crystal, space group, theory, result
wurtzite LaN, P63mc, r²SCAN + SOC, spin-splitting energy ΔE (VB) 8 meV; conduction-band spin splitting 0.00 meV
monoclinic In2Te3, "C2/m, No. 12", r²SCAN + SOC, spin-splitting energy ΔE (VB) 0.00 meV; valence-band linear Rashba/Dresselhaus spin-splitting coefficient 0.00 eV Å; conduction-band spin splitting 0.00 meV; spin-splitting parameter α of the conduction band 0.00 eV Å
tetragonal InAgSrF6, "P4_2nm, No. 102", r²SCAN + SOC, spin-splitting energy ΔE (VB) 0.00 meV; conduction-band spin splitting 0.00 meV
rhombohedral InYSeS, "R3m, No. 160", r²SCAN + SOC, spin-splitting energy ΔE (VB) 0.00 meV; valence-band linear Rashba/Dresselhaus spin-splitting coefficient 0.06 eV Å; conduction-band spin splitting 0.00 meV; spin-splitting parameter α of the conduction band 0.08 eV Å
rhombohedral BiAgSr3O6, "R-3c, No. 167", r²SCAN + SOC, spin-splitting energy ΔE (VB) 0.00 meV; valence-band linear Rashba/Dresselhaus spin-splitting coefficient 0.00 eV Å; conduction-band spin splitting 0.00 meV; spin-splitting parameter α of the conduction band 0.00 eV Å
rhombohedral Rb2SrSe2O6, "R-3m, No. 166", r²SCAN + SOC, spin-splitting energy ΔE (VB) 0.00 meV; valence-band linear Rashba/Dresselhaus spin-splitting coefficient 0.00 eV Å; conduction-band spin splitting 0.00 meV; spin-splitting parameter α of the conduction band 0.00 eV Å
C12H13NOS, P21, r²SCAN + SOC, spin-splitting energy ΔE (VB) 9 meV; conduction-band spin splitting 0.00 meV
monoclinic GaSiTe3, "C2/m, No. 12", r²SCAN + SOC, spin-splitting energy ΔE (VB) 0.00 meV; valence-band linear Rashba/Dresselhaus spin-splitting coefficient 0.00 eV Å; conduction-band spin splitting 0.00 meV; spin-splitting parameter α of the conduction band 0.00 eV Å
Na2LiCdCl5, Cmc21, r²SCAN + SOC, spin-splitting energy ΔE (VB) 0.00 meV; conduction-band spin splitting 0.00 meV
orthorhombic NbAlO4, "Pnc2, No. 30", r²SCAN + SOC, spin-splitting energy ΔE (VB) 0.00 meV; conduction-band spin splitting 48 meV
monoclinic Tl6Cs11Cl29, "C2/m, No. 12", r²SCAN + SOC, spin-splitting energy ΔE (VB) 0.00 meV; valence-band linear Rashba/Dresselhaus spin-splitting coefficient 0.00 eV Å; conduction-band spin splitting 0.00 meV; spin-splitting parameter α of the conduction band 0.00 eV Å
orthorhombic Au2CsAsSe4, "I222, No. 23", r²SCAN + SOC, spin-splitting energy ΔE (VB) 50 meV; valence-band linear Rashba/Dresselhaus spin-splitting coefficient 0.32 eV Å; conduction-band spin splitting 8 meV; spin-splitting parameter α of the conduction band 0.13 eV Å
monoclinic C14H14N2Na2O5, "Pc, No. 7", r²SCAN + SOC, spin-splitting energy ΔE (VB) 0.00 meV; conduction-band spin splitting 0.00 meV
ZnIn2TeS3, P2/m, r²SCAN + SOC, spin-splitting energy ΔE (VB) 0.00 meV; valence-band linear Rashba/Dresselhaus spin-splitting coefficient 0.00 eV Å; conduction-band spin splitting 0.00 meV; spin-splitting parameter α of the conduction band 0.00 eV Å